monoclinic Re₃W₂O₂N₈H₅(010) in Cm by r2SCAN+rVV10 → E_surf 3.2 J m⁻²
monoclinic AlAg₂Te₃(11-1) in Cc by DFT (r2SCAN) → E_surf 0.3 J m⁻²
orthorhombic Al₂SrO₄(101) in Pnma by DFT (r2SCAN) → E_surf 1.3 J m⁻²
tetragonal In₂₆Zr(001) in I4/mmm by DFT (PBEsol) → E_surf 0.4 J m⁻²
Bi2MoO6 in Aea2, (110) surface by DFT (r2SCAN) → E_surf 0.6 J m⁻²
orthorhombic Al₂HgLi₂S₅(100) in C222₁ by DFT (r2SCAN) → E_surf 0.5 J m⁻²
triclinic Bi₂O₅S(101) in P1 by DFT (r2SCAN) (remark: may be polar) → E_surf 0.6 J m⁻²
orthorhombic PbCaGe(131) in Cmcm by DFT (r2SCAN) (remark: perhaps lowered by a distortion) → E_surf 0.4 J m⁻²
orthorhombic Al₆Os₂Ni₃(123) in Immm, ISPIN = 1 by DFT (r2SCAN) → E_surf 2.0 J m⁻²
tetragonal AlIr₂TaSb₂(111) in I-42d by r2SCAN+rVV10 → E_surf 1.9 J m⁻²
monoclinic GaNi₄GeSi₂(10-1) in Pm, ISPIN = 1 by r2SCAN+rVV10 → E_surf 2.1 J m⁻²
Mg2HfSn3I14 in P1, (001) surface by DFT (r2SCAN) → E_surf 0.0 J m⁻²
orthorhombic LaBa₂CsGe₄(001) in Pmmn by DFT (r2SCAN) → E_surf 0.1 J m⁻²
MnCo3Al4 in R-3m, (10-11) surface by DFT (r2SCAN) → E_surf 2.1 J m⁻²
Ba4Ag3Si20 in R3c, (11-23) surface by DFT (r2SCAN) → E_surf 0.9 J m⁻²
tetragonal Pd₂IrTi₂(110) in I4/mmm by DFT (r2SCAN) → E_surf 1.6 J m⁻²
rhombohedral Pd₂CsTe₃(0001) in R-3m by DFT (r2SCAN) → E_surf 0.1 J m⁻²
RuSiAsP in Pnma, (010) surface by DFT (r2SCAN) → E_surf 1.5 J m⁻²
trigonal WTaHf₃Si₃N(11-21) in P-31m by DFT (PBEsol) → E_surf 2.6 J m⁻²
tetragonal Ti₃La₂Tl₂O₁₀(001) in I4/mmm by r2SCAN+U+rVV10 → E_surf 0.2 J m⁻²
AlZr₂N MAX phase(21-30) by r2SCAN+rVV10 → E_surf 2.1 J m⁻²
trigonal Zr₅Hf₂B₄N₄(0001) in P3m1 by DFT (r2SCAN) → E_surf 2.6 J m⁻²
orthorhombic SnMgCaS₄(010) in Pmc2₁ by r2SCAN+rVV10 → E_surf 0.8 J m⁻²
triclinic YLa₃₁CTe₂₃(111) in P1 by r2SCAN+rVV10 (remark: perhaps lowered by a distortion) → E_surf 0.9 J m⁻²
CaY3CuAu3Si4 in P63/mmc, (0001) surface by DFT (r2SCAN) → E_surf 1.6 J m⁻²
tetragonal V₂CeCaO₈(100) in I-4m2 by DFT (r2SCAN) → E_surf 0.5 J m⁻²
tetragonal HgMg₃₈S₃₉(120) in P4 by DFT (r2SCAN) → E_surf 0.5 J m⁻²
monoclinic Ti₅Hf₄Sr₆O₂₄(021) in Cm by DFT (r2SCAN) → E_surf 1.2 J m⁻²
tetragonal AlPd₄La(112) in P4/mmm by DFT (r2SCAN) → E_surf 1.4 J m⁻²
hexagonal Ir₃Ni(30-31) in P6₃/mmc by DFT (r2SCAN) → E_surf 2.5 J m⁻²
monoclinic Zn₈Cd₁₆HgMg₇O₃₂(110) in C2/m by DFT (r2SCAN) → E_surf 0.7 J m⁻²
monoclinic HfSe₂I₂(11-2) in C2/m by r2SCAN+rVV10 → E_surf 0.2 J m⁻²